First-principles data

Task: estimate the r2SCAN+rVV10 result for a surface Ta atom (bonded to 10 Ta, and to N of the adsorbate; level with the adsorbate-free surface's top heavy atom; one of 2 alike) beside adsorbed atomic N on bare Ta(110) (coverage 0.81 per nm²).
Answer: length of the shortest tantalum–tantalum bond 2.77 Å, max. Ta-Ta bond distance 3.35 Å and bond length between surface Ta and adsorbate N 2.22 Å